We ran DFT (r2SCAN) on intermetallic Nb2Rh9Pd (space group P4/mmm, No. 123) and found that its EFG tensor eigenvalue Vzz for Nb is -1.26 ×10²¹ V/m², its asymmetry parameter of the electric field gradient at Nb is 0.00, its size of the Nb NMR quadrupolar coupling CQ is 9.75 MHz, its highest nuclear quadrupole resonance frequency of niobium is 1.63 MHz, its EFG tensor eigenvalue Vzz for Pd is -1.69 ×10²¹ V/m² and its asymmetry parameter of the electric field gradient at Pd is 0.00.